Calculated properties

According to harmonic transition-state theory on r2SCAN+rVV10//rev-vdW-DF2, the reaction Al(C2H5)(EtCp)* → Al(C2H5)* + (EtCp)* on Al-terminated NiAl(100) (remark: the same calculation in rev-vdW-DF2 missed its lab check on barriers; no saddle, as the path falls straight to the products) has a base-10 logarithm of the per-site reverse rate constant in s⁻¹ at 300 °C and unit coverages of 0.8.
At the HISS level, a Co-on-Ti substitution (Co_{Ti}) in antiferrodistortive strontium titanium trioxide (total magnetic moment 3 μB for q = 0 and 4 μB for q = -1, metastable configuration at q = 0) (remark: depends on the cell's size; may include a distortion of the host itself; from an extrapolated curve; such values missed their lab check) shows a structural relaxation energy of the q = 0 state from the atomic positions of the q = -1 state of 1.27 eV and a Huang–Rhys factor in charge state 0, starting from the geometry of charge state -1 of 32.
At the HSE06 on r2SCAN geometries level, an In atom (bonded to 5 O; 2.64 Å from the defect) at interstitial H (charge +1; as a hydroxyl; nearest metals Zn at 2.4 Å, Zn at 2.4 Å, Zn at 2.5 Å, Zn at 2.6 Å and In at 2.6 Å) in amorphous indium-zinc oxide (1:2 In:Zn) (remark: such values missed their lab check, which had only other elements; a learned potential made the glass) shows an indium-115 quadrupolar coupling C_Q of 400 MHz.
At the PBEsol on HSE06 geometries level, a defect pair of a Mg-on-Zr substitution and an O vacancy (Mg_{Zr}–V_{O}) in monoclinic zirconium(IV) oxide (charge +1, spin 1/2, on the O site with 3 Zr at a mean 2.09 Å, about C1 symmetry, nucleus: Mg with 6 O at 2.06 to 2.19 Å, part of the defect, 2.19 Å from the atom with the most spin) (remark: this charge is never the stable one) shows a C_Q(²⁵Mg) of -7.28 MHz and a ∫(ρ↑ − ρ↓) dV over the atom's Voronoi cell of -0.003 electrons.
According to r²SCAN, an extra Sn atom in amorphous SiBCN with 8% H (mean over cells' lowest sites) (remark: not checked against measurements; the glass is a bond-switching model; the guest binds to a flaw of the glass in some cells; a charge between them is left out, as it didn't stay on the guest; inside a band) has a trap level E_t − E_v (+4/+2) of -0.49 eV.
According to r2SCAN ΔSCF, Al on Si's site next to B on Si's site in 4H-SiC [P63mc] (4H polytype, charge 0, on the Si site with 4 C at 1.88 to 1.89 Å and the Si site with 4 C at 1.89 to 1.90 Å, atom: C with 1 B at 1.60 Å, 2 Si at 1.88 Å and 1 Al at 2.05 Å, 1.6 Å from the defect) (remark: such values missed their lab check) has a C 1s BE shift due to initial-state effects, relative to the same lattice site in the pristine bulk of -0.05 eV.
At the binary-encounter-Bethe (BEB) theory on G0W0 levels//ωB97X-D3(BJ) level, gaseous As(NMe2) (name: (dimethylamido)arsenic) (remark: not checked against measurements; a ground state's spin is unsure) shows a k_iz (Maxwellian, T_e = 2 eV) of 8.7e-16 m³/s, a k_iz (Maxwellian, T_e = 3 eV) of 4.9e-15 m³/s, a k_iz (Maxwellian, T_e = 5 eV) of 2.4e-14 m³/s and a k_iz (Maxwellian, T_e = 10 eV) of 1e-13 m³/s.
At the GGA-PBEsol level, a single Pb adatom on Mo(110) (remark: the same calculation in r2SCAN+rVV10 missed its lab check on metal adatoms) shows an adatom binding energy relative to the free atom (negative = bound) of -4.321 eV.
According to DFT-LDA, Pca2₁ HfO₂ with 6.25% Ti on the cation sites ((111) epitaxial film, biaxial strain of -2%, alloy modelled by one Hf₃₀Ti₂O₆₄ SQS, spatially uniform switching by oxygen transit through the metal planes, via Pbcm) (remark: not checked against measurements) has a ΔE_sw (switching barrier) of 129.2 meV per formula unit, an E_reversed − E_initial (dopants fixed in place) of -2.9 meV per formula unit and a switched charge density along c divided by two (P_s) of 65.6 μC/cm2.
At the HSE06 at r2SCAN's lattice level, N on O's site next to a vacancy of In in bixbyite In2O3 [Ia-3] (charge 0, C1 symmetry) shows a N-O bond distance at the defect site of 1.232 Å.
According to HSE, Sr on Ga's site in wurtzite GaN [P63mc] (charge +1, spin 1, about Cs symmetry, nucleus: N with 4 Ga at 1.92 to 1.96 Å, 2.84 Å from the atom with the most spin, mean of 2 alike) has a ¹⁴N HFC principal value A_ii (lowest in magnitude) of 0.66 MHz, an intermediate-magnitude principal value of the ¹⁴N hyperfine tensor of 0.69 MHz, a principal ¹⁴N hyperfine coupling constant of largest magnitude of 5.87 MHz and a core polarisation term of the ¹⁴N isotropic HFCC of -1.69 MHz.
According to HSE, a Ru-on-Al substitution (Ru_{Al}) in 2H-aluminium nitride (charge -2, spin 3/2, about C3v symmetry, nucleus: Al with 4 N at 1.82 to 1.93 Å, 2.91 Å from the atom with the most spin, mean of 3 alike) (remark: the isotropic part lacks core polarization) has a ²⁷Al isotropic hyperfine coupling constant of 2.96 MHz and a ²⁷Al anisotropic hyperfine constant b (A∥ = a + 2b) of 0.66 MHz.